orthorhombic MnAl in Pmma | r2SCAN | unscreened plasma energy of free electrons 2.96 eV | least unscreened plasma energy over polarisations 2.76 eV | lowest plasmon 17.64 eV | plasmonic quality −ε1/ε2 at 633 nm 0.16 | sunlight absorbed by an opaque piece 42 % | daylight through a 10 nm film 25 %
monoclinic Y₄PI₅ in C2/m | r2SCAN+rVV10 | volume 32.2 Å³/atom